Simulation summary

| Compound | Space group | Functional | Volume [Å³ per atom] |
|---|---|---|---|
| AuGeNbO5 | P3 | r2SCAN | 12.0 |